Task: estimate the r2SCAN+rVV10 result for amorphous Hf78Y15Zr7 oxide (remark: a learned potential made the glass).
Answer: harmonic heat capacity at 500 K 0.345 J/g·K and harmonic heat capacity at 600 K 0.356 J/g·K

Q: What does r2SCAN+rVV10 give for glassy In$_2$O$_3$–Ga$_2$O$_3$–ZnO (71.7 mol% In$_2$O$_3$, 17 mol% Ga$_2$O$_3$, 11.3 mol% ZnO) (remark: a learned potential made the glass)?
A: The harmonic heat capacity at 100 K is 0.174 J/g·K, the harmonic heat capacity at 150 K is 0.251 J/g·K, the harmonic heat capacity at 200 K is 0.309 J/g·K, the harmonic heat capacity at 250 K is 0.351 J/g·K, the harmonic heat capacity at 300 K is 0.382 J/g·K and the harmonic heat capacity at 400 K is 0.419 J/g·K.

Task: estimate the r2SCAN result for non-crystalline Zr$_{60}$Ta$_{14}$B$_{26}$ (at.%) (remark: a learned potential made the glass).
Answer: harmonic heat capacity at 100 K 0.166 J/g·K, harmonic heat capacity at 150 K 0.209 J/g·K, harmonic heat capacity at 200 K 0.235 J/g·K, harmonic heat capacity at 250 K 0.252 J/g·K, harmonic heat capacity at 300 K 0.263 J/g·K and harmonic heat capacity at 400 K 0.277 J/g·K

Task: estimate the r2SCAN+rVV10 result for amorphous Si41N30B29 at 2.800 g/cm³ (remark: a learned potential made the glass).
Answer: harmonic heat capacity at 100 K 0.219 J/g·K, harmonic heat capacity at 150 K 0.391 J/g·K, harmonic heat capacity at 200 K 0.544 J/g·K, harmonic heat capacity at 250 K 0.674 J/g·K, harmonic heat capacity at 300 K 0.780 J/g·K and harmonic heat capacity at 400 K 0.937 J/g·K

Q: What does r2SCAN+rVV10 give for amorphous Zr36Ti27Hf22Y15 oxide (remark: a learned potential made the glass)?
A: The harmonic heat capacity at 100 K is 0.166 J/g·K, the harmonic heat capacity at 150 K is 0.259 J/g·K, the harmonic heat capacity at 200 K is 0.333 J/g·K, the harmonic heat capacity at 250 K is 0.386 J/g·K, the harmonic heat capacity at 300 K is 0.426 J/g·K and the harmonic heat capacity at 400 K is 0.475 J/g·K.

Task: estimate the r2SCAN+rVV10 result for glassy Si$_{0.87}$Al$_{0.13}$O$_{0.578}$N$_{0.904}$ (remark: a learned potential made the glass).
Answer: harmonic heat capacity at 500 K 0.965 J/g·K and harmonic heat capacity at 600 K 1.03 J/g·K

Q: What does r2SCAN+rVV10 give for glassy B$_{80}$N$_{20}$ (mass density 2.949 g cm⁻³) (remark: a learned potential made the glass; the glass is under strong stress)?
A: The harmonic heat capacity at 100 K is 0.106 J/g·K, the harmonic heat capacity at 150 K is 0.283 J/g·K, the harmonic heat capacity at 200 K is 0.502 J/g·K, the harmonic heat capacity at 250 K is 0.727 J/g·K, the harmonic heat capacity at 300 K is 0.935 J/g·K and the harmonic heat capacity at 400 K is 1.27 J/g·K.

Q: What does r2SCAN+rVV10 give for amorphous Si63Sr21K16 oxide (remark: a learned potential made the glass)?
A: The harmonic heat capacity at 500 K is 0.782 J/g·K and the harmonic heat capacity at 600 K is 0.823 J/g·K.

Task: estimate the r2SCAN+rVV10 result for glassy (Nb$_2$O$_5$)$_{0.379}$(SiO$_2$)$_{0.621}$ (remark: a learned potential made the glass; the cells have voids).
Answer: harmonic heat capacity at 500 K 0.683 J/g·K and harmonic heat capacity at 600 K 0.717 J/g·K

Q: What does r2SCAN+rVV10 give for glassy Si$_{0.52}$Y$_{0.21}$Mg$_{0.17}$Al$_{0.1}$O$_{1.218}$N$_{0.305}$ (remark: a learned potential made the glass)?
A: The harmonic heat capacity at 500 K is 0.812 J/g·K and the harmonic heat capacity at 600 K is 0.856 J/g·K.

Q: What does r2SCAN+rVV10 give for amorphous B40N29C26H5 at 2.965 g/cm³ (remark: a learned potential made the glass; the glass is under strong stress)?
A: The harmonic heat capacity at 500 K is 1.35 J/g·K and the harmonic heat capacity at 600 K is 1.53 J/g·K.

Task: estimate the r2SCAN+rVV10 result for glassy (TiO$_2$)$_{0.81}$(Nb$_2$O$_5$)$_{0.19}$ (remark: a learned potential made the glass).
Answer: harmonic heat capacity at 100 K 0.222 J/g·K, harmonic heat capacity at 150 K 0.354 J/g·K, harmonic heat capacity at 200 K 0.458 J/g·K, harmonic heat capacity at 250 K 0.536 J/g·K, harmonic heat capacity at 300 K 0.595 J/g·K and harmonic heat capacity at 400 K 0.671 J/g·K